First-principles data

compound; symmetry; functional; remark; isotropic aggregate VP [km/s]; transverse elastic wave velocity in the polycrystal [km/s]; Debye temperature derived from elastic moduli [K]
iron arsenide Fe5As; Cmmm; DFT-PBEsol; -; 5.819; 3.044; 453.2
MnCo2Sn3 intermetallic; Cmmm; DFT-PBEsol; -; 4.934; 2.677; 345.6
tin lead chloride SnPb3Cl8; Cm; DFT-PBEsol; -; 2.708; 1.346; 147.1
Co3PdMn4 intermetallic; Im-3m; PET-OMat-S (machine-learned potential); -; 6.033; 3.046; 437.5
CaGa3 intermetallic; Pm-3m; MACE-MPA-0 (machine-learned potential); -; 3.877; 2.304; 277.7
TaMo2Cu6Al3 intermetallic; Cmmm; DFT-PBEsol; -; 5.758; 3.112; 438.1
ordered LaInSi1.5Ge0.5; P3m1; DFT-PBEsol; -; 4.325; 2.279; 265.6
ordered In0.5Al0.25Ga0.25P0.5Sb0.5; Cm; PET-OMAD-S (machine-learned potential); -; 4.341; 2.343; 260.3
titanium vanadium germanide TiVGe; Pmmn; DFT-PBEsol; -; 6.170; 3.092; 422.2
ScHf2Zr2 intermetallic; C2/m; DFT-PBEsol; -; 4.023; 2.093; 248.9
SrAl2TeSe3; Aem2; DFT-PBEsol; -; 3.593; 2.068; 226.5
ordered Hg0.25Mg0.75Te0.25Se0.75; Amm2; DFT (LDA); -; 3.728; 1.737; 193.3
PtCo2Al intermetallic; I-4m2; DFT-PBEsol; -; 5.222; 2.558; 370.8
SnPbGe3Si3; Pm; DFT-PBEsol; -; 4.588; 2.642; 299.6
magnesium beryllium oxide MgBeO2; Cm; DFT-PBEsol; -; 8.750; 4.399; 700.3
VAg3Au intermetallic; Cmcm; DFT-PBEsol; "not the ground state; doubtful"; 4.109; 1.831; 244.2